Computed values

GGA-PBEsol run on Ca3In4Ge2 [P31m, no. 157], neutral In-site vacancy (12-fold site), 27-atom cell, from the pure elements finished: defect formation energy = 0.49 eV
HSE06 run on Sr2ZrAlO6 [Fm-3m, no. 225], neutral Sr-site vacancy, 30-atom cell, from the pure elements (remark: doubtful: it includes the strain energy of another functional's geometry) finished: defect formation energy = 10.62 eV
SCAN run on MoTaS2Se2 [P-6m2], neutral S vacancy, 24-atom cell, from the pure elements (remark: doubtful: it includes the strain energy of another functional's geometry) finished: defect formation energy = 2.67 eV
GGA-PBEsol run on YMn2Ge2 [I4/mmm], neutral Y interstitial, 25-atom cell, from the pure elements finished: defect formation energy = 5.11 eV
GGA-PBEsol run on FeCoPt2 [Cm, no. 8], neutral Pt antisite on the Co site, 36-atom cell, from the pure elements finished: defect formation energy = 0.03 eV
MACE-MPA-0 (machine-learned potential) run on HfZrNb2S8 [C2/m, no. 12], neutral Zr antisite on the Nb site, 24-atom cell, from the pure elements (remark: doubtful: it includes the strain energy of another functional's geometry) finished: defect formation energy = -1.76 eV
GGA-PBEsol run on RhPd2In4 [I4/mmm, no. 139], neutral Pd-site vacancy, 28-atom cell, from the pure elements finished: defect formation energy = 0.90 eV
GGA-PBEsol run on Ag7Cu [I4/mmm], neutral Cu interstitial, 32-atom cell, Ag-rich finished: defect formation energy = 1.76 eV
r²SCAN run on Ba2MgAg3Sn4 [P-4m2, no. 115], neutral interstitial N, 30-atom cell, from the pure elements finished: defect formation energy = 0.90 eV
r2SCAN+SOC run on Hf4Nb2TiC7 [Imm2, no. 44], neutral Hf-site vacancy (site 1 of 4), 28-atom cell, from the pure elements (remark: doubtful: it includes the strain energy of another functional's geometry) finished: defect formation energy = 7.89 eV
GGA-PBEsol run on SrRh2O6 [P-31m], neutral O vacancy, 27-atom cell, from the pure elements (remark: doubtful) finished: defect formation energy = 1.92 eV
PET-OMAD-S (machine-learned potential) run on Zr3IrCoNiAl3 [P3, no. 143], neutral Ir antisite on the Zr site, 27-atom cell, from the pure elements finished: defect formation energy = 1.45 eV
GGA-PBEsol run on Zr6PtGe2 [P31m, no. 157], neutral Pt self-interstitial, 27-atom cell, from the pure elements finished: defect formation energy = -0.13 eV
optB88-vdW run on Ag2TeS [Pc, no. 7], neutral Ag-site vacancy (next to 3 Ag, 2 S and 1 Te), 32-atom cell, from the pure elements (remark: doubtful: it includes the strain energy of another functional's geometry) finished: defect formation energy = 0.12 eV
vdW-DF3-opt1 run on IrNi3Si2 [Pmc21, no. 26], neutral Ir-site vacancy, 24-atom cell, from the pure elements (remark: doubtful: it includes the strain energy of another functional's geometry) finished: defect formation energy = 1.28 eV
r²SCAN run on Sr2Pt4Ga3Sn [P-4m2, no. 115], neutral Sn self-interstitial, 30-atom cell, from the pure elements (remark: doubtful: a label or description may not fit the structure that was computed) finished: defect formation energy = 1.86 eV